r²SCAN+rVV10 run on MeOH adsorbed on bare tetragonal SrTiO3(001), SrO-ended, coverage 0.83 per nm², reacted: split into CH3O (on Sr) and H (on O), 1 O-H bond opened (remark: the real surface's reconstruction is left out) finished: net Bader charge on the adsorbate's original atoms = -0.22 e, adsorbate-induced shift of the vacuum level = 0.50 eV